crystal; space group; system; functional; remark; (+2/+1) level relative to the valence band maximum [eV]; (+2/+1) level's depth below the conduction band minimum [eV]
zinc-blende AlAs; F-43m; Nb on Al's site; r²SCAN with HSE06 band edges; "less sure for a partly filled d or f shell; a charge may not be stable"; 0.29; 1.79